Formula  Space group  System  Functional  Remark  Result
Mo₆PtSn  #200  -  HSE06  doubtful: it includes the strain energy of another functional's geometry  alloy formation enthalpy from the Pm3̄n parent compounds Mo₃Sn and Mo₃Pt -17.58 meV atom⁻¹
Ir₂RuW  #38  -  r2SCAN  -  DOS within ~0.2 eV of EF 0.391 states/eV per atom
SrIr5  P6/mmm  -  r2SCAN  -  DOS within ~0.2 eV of EF 1.315 states/eV per atom; ħω_p (directional average) 5.441 eV; in-plane Drude plasma frequency 4.720 eV; intraband plasma energy for polarisation parallel to the c axis 6.653 eV; direction-averaged ρλ 6.923 10⁻¹⁶ Ω m²; out-of-plane (c-axis) ρλ product 5.056 10⁻¹⁶ Ω m²
Pt3SSe5  P3m1  -  rVV10  -  DOS within ~0.2 eV of EF 0.261 states/eV per atom
LiOsSnV  #216  -  LDA  doubtful: the gap is so narrow that the bands may be crossed or inverted  calculated min. direct gap 0.785 eV
ordered Mg₀.₄Cd₀.₄Hg₀.₂Te  #160  at 1.5 GPa  DD-RSH-CAM+SOC  -  calculated energy band gap 1.44 eV
BaCaTe2  P4/mmm  -  mTASK  -  calculated energy band gap 3.29 eV
CdF₆He₂Sn  #225  -  HSE06  -  lowest Γ-point phonon frequency excluding acoustic modes (imaginary reported as negative) 33.45 1/cm
F  #12  at 4.5 GPa  rVV10  -  mean atomic volume 11.1 Å³/atom
CuPdAs  P4/nmm  -  SOGGA11  doubtful: the cell is unstable against strain in DFT  elastic stiffness coefficient c11 153.3 GPa; elastic stiffness coefficient c12 124.7 GPa; elastic stiffness coefficient c13 103.5 GPa; elastic stiffness coefficient c33 203.6 GPa; elastic stiffness coefficient c44 -22.18 GPa
Mo₄Nb₂Ti  #160  -  r2SCAN  -  ρ_calc 9.013 g/cm³; ⟨dNN⟩ 2.717 Å; cell length a 4.506 Å; unit-cell edge length c 19.41 Å; mean Ti-site bond distance (CN = 8) 2.783 Å
GaSbZr₆  #200  on the lattice of Ta6GaSb  WC  -  DOS within ~0.2 eV of EF 1.253 states/eV per atom
RbS₂Y  #166  -  r2SCAN  -  total (electronic + ionic) dielectric constant 10.9
AlCaMgZn  #216  at 6 GPa  LDA  -  DOS within ~0.2 eV of EF 0.280 states/eV per atom; ⟨vF⟩ 9.355 10⁵ m/s
Br₂K₄NNa  #166  -  PBEsol  -  DOS within ~0.2 eV of EF 0.520 states/eV per atom
lonsdaleite Si  -  -0.75% biaxial strain in the (0001) plane  r2SCAN  -  strain energy 1.734 meV atom⁻¹; average in-plane stress (tensile positive) -1.866 GPa